DFT results

Crystal	Theory	Remark	Work of separation [J m-2]
P63/mmc Zn(0001) on F-43m BeS(111)B	r2SCAN+rVV10	this method failed a lab check: work of separation	0.770